Simulation summary

According to PBEsol, monoclinic KO3Cl in P21/m has an enthalpy of formation of -0.9 eV/atom. Measurements on it find a formation enthalpy of -93.5 kcal/mol, or -0.8109 eV/atom (monoclinic, 298 K). At the HSE06 level, SrCa4S5 in C2/m shows an enthalpy of formation of -2.3 eV/atom. According to r²SCAN, Ta$_{4}$VMn$_{5}$ in P4/mmm, #123 has an enthalpy of formation of -0.1 eV/atom. At the vdW-DF level, Nb$_{2}$WS$_{5}$Se in Cm, #8 (remark: doubtful: it includes the strain energy of another functional's geometry) shows an enthalpy of formation of -1.0 eV/atom. At the r²SCAN level, Y$_{3}$Pt in Pnma, #62 shows an enthalpy of formation of -0.8 eV/atom. At the vdW-DF2 level, MnCuPt$_{8}$Pd$_{6}$ in Cmmm, #65 (remark: doubtful: it includes the strain energy of another functional's geometry) shows an enthalpy of formation of 0.1 eV/atom. According to r²SCAN, Hf$_{3}$GeCN in P$\bar{3}$m1, #164 has an enthalpy of formation of -1.2 eV/atom. At the r²SCAN level, CePdSb in P63/mmc (remark: doubtful: it includes the strain energy of another functional's geometry) shows an enthalpy of formation of -1.2 eV/atom. According to r²SCAN, Sc$_{4}$Pb$_{3}$Ge$_{5}$ in Cm, #8 has an enthalpy of formation of -0.4 eV/atom. According to vdW-DF3-opt2, Ca$_{2}$AgC in Cmcm, #63 (remark: doubtful: it includes the strain energy of another functional's geometry) has an enthalpy of formation of 0.1 eV/atom. According to r²SCAN, NbNiSn in F-43m has an enthalpy of formation of -0.2 eV/atom. According to r²SCAN, W$_{2}$Nb$_{2}$V$_{3}$CrC$_{6}$ in Pm, #6 has an enthalpy of formation of -0.4 eV/atom. According to r²SCAN, BaAg$_{2}$ in P6/mmm, #191 has an enthalpy of formation of -0.3 eV/atom. At the r²SCAN+SOC level, HfZr$_{2}$AlC in Cmc2$_{1}$, #36 (remark: doubtful: it includes the strain energy of another functional's geometry) shows an enthalpy of formation of -0.7 eV/atom. At the HSE06 level, Y$_{2}$MnGa$_{3}$ in P6$_{3}$/mmc, #194 shows an enthalpy of formation of -0.6 eV/atom. At the r²SCAN+D3(BJ) level, HgPtCl$_{6}$ in C2/m, #12 shows an enthalpy of formation of -0.7 eV/atom. According to HSE06, ZnGePAs in Cc, #9 has an enthalpy of formation of -0.3 eV/atom. According to rev-vdW-DF2, VMo4Si10 in I4/mmm (remark: doubtful: it includes the strain energy of another functional's geometry) has an enthalpy of formation of -0.5 eV/atom. According to MACE-MPA-0 (machine-learned potential), Sc$_{3}$Se$_{2}$S in Immm, #71 has an enthalpy of formation of -1.7 eV/atom. According to HSE06, Mg2Cd3STe4 in Imm2 has an enthalpy of formation of -0.8 eV/atom. At the HSE06 level, Hf$_{2}$Ti$_{2}$Ni$_{4}$Si$_{3}$Ge in Cm, #8 shows an enthalpy of formation of -0.8 eV/atom. At the optB88-vdW level, ScPd$_{2}$Ga in P6$_{3}$/mmc, #194 (remark: doubtful: it includes the strain energy of another functional's geometry) shows an enthalpy of formation of -0.8 eV/atom. According to rev-vdW-DF2, Ag$_{2}$CuSbSe$_{4}$ in I$\bar{4}$2m, #121 (remark: doubtful: it includes the strain energy of another functional's geometry) has an enthalpy of formation of 0.0 eV/atom. According to PBEsol, In$_{3}$Ga$_{2}$P$_{2}$Sb$_{3}$ in R3m, #160 has an enthalpy of formation of -0.1 eV/atom.